Calculated properties

r2SCAN+D3(BJ) predicts that cubic cerium nitride (No. 225) has a near-Fermi-level density of states (DOS, window half-width ≈ 0.2 eV) of 1.180 states/eV per atom and a mean Fermi velocity ⟨v_F⟩ of 2.313 10⁵ m/s.
LDA predicts that monoclinic HfSe4TaTe2Zr (No. 8) has a near-Fermi-level density of states (DOS, window half-width ≈ 0.4 eV) of 0.446 states/eV per atom.
PBEsol predicts that triclinic Br3Cl3LiRbSn (No. 1) has a formation energy per atom of -1.35 eV atom⁻¹.
LDA gives a (11-20) surface slab of AgCu2Ru (ca. 8 Å thick, outermost silver exchanged for rhodium) a near-Fermi-level density of states (DOS, window half-width ≈ 0.2 eV) of 0.890 states/eV per atom.
LDA gives orthorhombic Cs2LiSb (No. 63) (remark: doubtful: it includes the strain energy of another functional's geometry) a formation energy per atom of -0.52 eV atom⁻¹.
revTPSS predicts that Al substituting for Co (6-fold site) in Hf4Co7Si6 (Im-3m) (1 in 14) has a near-Fermi-level density of states (DOS, window half-width ≈ 0.4 eV) of 0.584 states/eV per atom.
LAK gives a neutral Mg-on-Li antisite (next to 4 Li and 4 Si) in Li2MgSi (F-43m) (64-atom cell) a calculated largest E_g near the Fermi energy of 0.418 eV and a calculated energy gap between occupied and unoccupied states of 0.000 eV.
HSE06 predicts that the neutral N vacancy in rhombohedral K4N6O12Ru (No. 148) (46 atoms per supercell, pure elements as reference) (remark: doubtful: it includes the strain energy of another functional's geometry) has a formation enthalpy of 1.35 eV.
HSE06 predicts that a neutral Pd-on-Ag antisite in La2Pd3AgP4 (P-4m2) (40-atom cell) has a near-Fermi-level density of states (DOS, window half-width ≈ 0.4 eV) of 0.255 states/eV per atom.
r²SCAN gives tetragonal CuMn4Ti5(110) (No. 123) (8.4-Å-thick slab) (remark: doubtful) an E_surf of 1.90 J/m^2.
r²SCAN predicts that Bi substituting for Sn in tetragonal Mg7Sn (No. 139) (1 out of 9) has a near-Fermi-level density of states (DOS, window half-width ≈ 0.4 eV) of 0.370 states/eV per atom.
LDA gives tetragonal InSe3Y4(100) (No. 139) (14.5-Å-thick slab) a work function φ of 3.60 eV.